DFT results

H7K3Si (space group P4/mbm) / LDA (remark: doubtful) / CBM effective mass: 0.67 m_0
C18H8B2N4O4 (space group P-1), under 2 GPa / HSE06+D3(BJ) / CBM effective mass: 2.16 m_0
O2Si (space group P6_322), -1% [1-100] uniaxial strain / HSE06 / CBM effective mass: 0.57 m_0 [measured: O2Si (amorphous): electron mass 0.5 m_e (film, tunnelling effective mass, thermally grown thin oxide, Fowler-Nordheim tunnelling)]
HfO5PbSi (space group C2/c), ε_biax = -1.5% in the (100) plane / HSE06 (remark: doubtful) / CBM effective mass: 1.33 m_0
AsB3Sb2 (space group P3m1) / rSCAN / CBM effective mass: 0.30 m_0
BeMg2Te5Zn2 (space group I-4m2) / r2SCAN / CBM effective mass: 0.20 m_0
ordered W0.5Mo0.5S1.5Te0.5, free-standing 2D crystal, biaxially strained in plane by +3.2% / PBEsol / CBM effective mass: 0.37 m_0
Ag2HgSSe3Si (space group Cm) / r2SCAN+D3(BJ) / CBM effective mass: 0.11 m_0
Ba3Pb5O8 (space group I4mm) / LDA (remark: doubtful: it relaxed to a cell whose proportions differ from the given one's by over 8%) / CBM effective mass: 0.85 m_0
BrRb (space group R3m) / PBEsol / CBM effective mass: 0.37 m_0
alpha-PbO2-type O2Sn (space group Pbcn), ε_biax = -4.5% in the (100) plane / PBEsol / CBM effective mass: 0.19 m_0 [measured: unstrained O2Sn (P42/mnm): electron mass 0.3 m_e (density-of-states)]
SSe2 (space group P2_1), under 2 GPa / MN15-L (remark: doubtful) / CBM effective mass: 0.50 m_0
LiH3O2 (space group C2/m), +0.75% biaxial strain in the (001) plane / r2SCAN-L / CBM effective mass: 0.57 m_0
ordered MgSn0.5Si0.5N2 (space group I-42m) / r2SCAN / CBM effective mass: 0.25 m_0
CNRb (space group R3m) / LDA / CBM effective mass: 0.89 m_0
As3Ba (space group P2_1/c), cell parameters taken from BaP3 / rMS-RPBEl / CBM effective mass: 0.60 m_0
C16H8S3 (space group P2_12_12_1) / SCC-DFTB+LJ (tight binding) (remark: doubtful) / CBM effective mass: 9.25 m_0
GaS2SbSe (space group Cm) / LDA (remark: doubtful: it relaxed to a cell whose proportions differ from the given one's by over 8%) / CBM effective mass: 0.78 m_0
AlInSe6Zn3 (space group R3), ε_biax = +3% in the (0001) plane / PBEsol / CBM effective mass: 0.13 m_0
SrGe4Se4S (space group Immm) / r2SCAN (remark: doubtful) / CBM effective mass: 0.13 m_0
GaN6Sc5 (space group C2/m), ε_biax = +3% in the (001) plane / HSE06 (remark: doubtful) / CBM effective mass: 0.33 m_0
ordered Sr5N2Se0.5S1.5 (space group P1) / HSE12s+SOC / CBM effective mass: 0.31 m_0
Ba3Mg4Sb6Zn2 (space group P31m) / r2SCAN (remark: doubtful) / CBM effective mass: 0.32 m_0
C4H10N4O2 (space group P2_1/c), +1.8% shear, axes [010] and [001] / r2SCAN+D3(BJ) / CBM effective mass: 2.58 m_0
AsRuS (space group P2_1), cell parameters taken from RuAsSe / PBEsol / CBM effective mass: 0.86 m_0
beta-SeSn, ε_biax = +3% in the (001) plane / rVV10 / CBM effective mass: 0.10 m_0
BaMnAs2O8 (space group C2/m) / PBEsol (remark: doubtful) / CBM effective mass: 1.39 m_0
perfluoronaphthalene (C10F8), +0.8% [010] uniaxial strain / r2SCAN+D3(BJ) (remark: doubtful) / CBM effective mass: 7.87 m_0
Ag3P11 (space group Cm), -4.5% biaxial strain in the (001) plane / SCAN / CBM effective mass: 0.45 m_0
BiGa2Ir4Nb4Sb (space group I-4), +4.5% shear, axes [110] and [001] / r2SCAN (remark: doubtful) / CBM effective mass: 0.28 m_0
BrF3K4 (space group Pmmm) / SOGGA11 / CBM effective mass: 0.60 m_0
pyrochlore-type In2O7Si2, under biaxial strain of +2% in the (001) plane, other dimensions fixed / r2SCAN / CBM effective mass: 0.28 m_0